Calculated properties

compound, symmetry, method, formation enthalpy [eV/atom], expt.
ZnIn2Se2Te2, No. 5, DFT-PBEsol, -0.4, -
Pb2SnTiO6, No. 25, SevenNet-l3i5 (machine-learned potential), -1.8, -
PdPtGeSi, No. 6, MACE-MPA-0 (machine-learned potential), -0.5, -
KBa4Sb3O, No. 140, SevenNet-0 (machine-learned potential), -1.3, -
Fe4Co3Pt, No. 123, MACE-MPA-0 (machine-learned potential), -0.1, -
Fe2CoPt, No. 65, MACE-MPA-0 (machine-learned potential), -0.1, -
Ta2O5, No. 59, DFT (LDA), -3.2, Ta2O5 (phase not stated): formation enthalpy = -2090 kJ/mol (298 K)
Li2NiO2F, No. 12, PBE+U, -2.1, -
Bi2RuAlO6, No. 12, DFT-PBEsol, -1.5, -
half-Heusler LiInSn, No. 216, SCAN, -0.3, -
In3Ga2AlSb6, No. 8, DFT-PBE, -0.1, -
Ti2Ru4NiAl3, No. 99, PET-OMat-S (machine-learned potential), -0.7, -